1. Y2InAs in R-3m: r²SCAN+rVV10 Im ε_inter at ħω = 0.5 eV 11, Im ε_inter at ħω = 0.75 eV 11, Im ε_inter at ħω = 1 eV 15, Im ε_inter at ħω = 1.25 eV 12, Im ε_inter at ħω = 1.5 eV 9.1, Im ε_inter at ħω = 2 eV 13